Computed values

r2SCAN+rVV10 run on N2_S defect in free-standing single-layer 2H-WS2 (remark: the same atoms are lower as another defect; not checked against measurements) finished: ΔHf of the neutral defect from N2 gas and α-S = 3.34 eV
r2SCAN+rVV10 run on Ag_Se in free-standing monolayer 2H-WSe2 (remark: not checked against measurements) finished: formation energy when neutral (from fcc Ag and solid Se) = 3.61 eV
r2SCAN+rVV10 run on interstitial B inside the layer in free-standing monolayer 2H-MoSe2 (remark: not checked against measurements) finished: q = 0 formation energy w.r.t. α-B = 2.79 eV
rev-vdW-DF2 run on C on S's site beside C on S's site in the same plane in free-standing monolayer 2H-MoS2 (remark: a lower bound, as the guest's own compounds aren't counted; not checked against measurements) finished: E_form (neutral), Mo-rich, C from graphite = 4.75 eV, E_form (neutral), S-rich, C from graphite = 7.43 eV